Simulation summary

1. 4H-SiC, nearest-neighbor Be_Si–Ti_Si pair, on the hexagonal site of Si and the quasi-cubic site of Si, net spin 1 μB at charge -1 and 0 μB at charge -2: r2SCAN (remark: such values missed their lab check) emission width at 0 K (electron capture at charge -1) 0.51 eV